compound; space group; case; theory; calculated largest gap near E_F [eV]; calculated HOMO-LUMO energy gap ΔE_HL [eV]
Ga8Te3Se4S; Pm; neutral Te vacancy (site 1 of 3), 32-atom cell; HSE06+D3(BJ); 0.789; 0.789